Computed values

F on O's site in amorphous In-Ga-Zn oxide (In:Ga:Zn = 3:2:1) (at an O site originally bonded to Ga at 1.89 Å, Zn at 1.94 Å, In at 2.18 Å, In at 2.49 Å) was studied in DD-PBE0 (remark: a learned potential made the glass; not checked against measurements; one site in one model), where its transition level ε(+1/-1) measured down from the CBM equals -0.97 eV.
Within r2SCAN+rVV10, a slab model of the tetragonal HfO2 (112) surface (P42/nmc, free-standing, 8 cation layers) (H2O adsorbed on both surfaces at 5 per 36 Å² each, indexed to lattice parameters 3.6, 3.6 and 5.2 Å) (remark: not checked against measurements; the film left that phase as it relaxed, and what it became depends on the search) is found to have a ⟨d_M–O⟩ for surface μ_3-O of 2.08 Å, an average Bader charge of 3-fold coordinated surface O of -1.31 e, a ⟨d_M–OH⟩ for 1-coordinate surface OH of 2.12 Å, an average Bader charge per surface OH with 1 cation neighbor of -0.68 e, a mean d(M–OH) for surface OH bonded to 2 cations of 2.17 Å and a mean Bader charge of surface μ_2-OH of -0.69 e.
Within r2SCAN+rVV10, HfCl4 adsorbed on a full inhibitor layer of methanesulfonic acid (bound by MeSO3H + NH2* → CH3SO3* + NH3; 3.4 per nm²) on amorphous Si3N4 surface with 4.3 NH2 nm⁻² and 4.3 NH nm⁻² (slab cell with a surface area of 1.16 nm²) (remark: one patch of a glass that a learned potential made; the slab has a lower form) is found to have a nearest-neighbour distance from the molecule's Cl to surface H of 2.45 Å, a shortest distance from the molecule's Hf to an inhibitor's O of 2.21 Å, a height of the precursor Hf atom above the topmost heavy atom of the undisturbed layer of 0.4 Å and a net Bader charge of the adsorbed molecule of -0.07 e.
A substitutional Cu impurity at the Ta site (CuTa) in tantalum(III) nitride in P-6m2, no. 187 was studied in RPBE on r2SCAN geometries (remark: not checked against measurements), where its solution energy of Cu relative to bulk Cu and bulk Ta equals 3.72 eV.